At the PBE0-D3(BJ)//ωB97X-D3(BJ) level, the gas-phase dissociative electron attachment e⁻ + SO2Br → SO2⁻ + Br (remark: not checked against measurements) shows a thermochemical threshold at 0 K of -0.99 eV.

At the PBE0-D3(BJ)//ωB97X-D3(BJ) level, the gas-phase dissociative ionization e⁻ + Si(allyl)Cl3 → Si(allyl)Cl2 + Cl⁺ + 2 e⁻ (remark: not checked against measurements) shows a thermochemical threshold at 0 K of 17.63 eV.

According to BEEF-vdW on rescaled rev-vdW-DF2 geometries, one Mg atom replacing one Si atom 4.4 Å under the Si-terminated (111) face of TiSi2 in the C54 structure (a < b < c setting) (remark: the same calculation in rev-vdW-DF2 missed its lab check on pure metals; the clean surface is partly reconstructed) has a Mg_Si defect formation energy with chemical potentials from solid Mg and solid Si of 1.42 eV.

At the harmonic transition-state theory on optB88-vdW//rev-vdW-DF2 level, the elementary step AlH2(hfac)* → hfac* + AlH2* over Rh(111) (hfac: hexafluoroacetylacetonate) (remark: the same calculation in rev-vdW-DF2 missed its lab check on barriers; a bond is so stretched that an adsorbate may be little more than its pieces; only an estimate, as no saddle converged) shows a lg(k_rev/s⁻¹) at 300 °C, site-normalised, unit coverages of 8.9.

According to r2SCAN, Ti on Sn's site in rutile SnO2 (P42/mnm) has a number of unpaired spins in charge state +1 of 1 and a number of unpaired spins in charge state 0 of 0.0.

According to harmonic transition-state theory on r2SCAN+rVV10//rev-vdW-DF2, the elementary step *CH3CH2CH3 → *CH3CH2CH2 + *H over Sc/Si-terminated ScSi(010) (lattice parameters ordered c < a < b) (remark: the same calculation in rev-vdW-DF2 missed its lab check on barriers; the program warned about an electronic state) has a log10 of the forward rate coefficient in s⁻¹ at 200 °C of 1.2, a log10 of the forward rate coefficient in s⁻¹ at 300 °C of 3.2, a log10 of the forward rate coefficient in s⁻¹ at 400 °C of 4.6, a lg(k_rev/s⁻¹) at 300 °C, site-normalised, unit coverages of 2.0 and a log₁₀ of the surface reaction probability per collision from the gas phase at 300 °C of -8.4.

At the LAK on r2SCAN geometries level, a Ga atom (bonded to 5 O; 2.43 Å from the defect) at an O vacancy holding two H (charge +2; as one H on metal and a hydroxyl; the missing O was bonded to 1 In and 2 Ga; nearest metals Ga at 2.0 Å, In at 2.0 Å, Ga at 2.5 Å, Zn at 3.5 Å and Ga at 3.5 Å) in In-Ga-Zn oxide (amorphous, 2:3:1 metal atomic ratio) (remark: such values missed their lab check; a learned potential made the glass) shows a ⁷¹Ga NMR quadrupolar coupling parameter C_Q of 17.4 MHz.

At the r2SCAN level, cation-deficient wurtzite Zn0.67Mg0.33O with 4.17% of cation sites vacant to compensate Al on 8.33% of cation sites (no applied stress, one SQS realization with cell contents Zn26Mg16Al4O48) (remark: not checked against measurements) shows a longitudinal sound velocity v_33^D of 6.55 km s⁻¹.